When a Ga atom (bonded to 4 O at 1.80 to 1.96 Å) in reduced-density amorphous InGaZnO4 (ρ = 5.24 g cm⁻³) (melt-quench model no. 6, without defects) is calculated with LAK on r2SCAN geometries (remark: such values missed their lab check; a learned potential made the glass), the quadrupole interaction constant C_Q of the ⁷¹Ga nucleus is -25.0 MHz.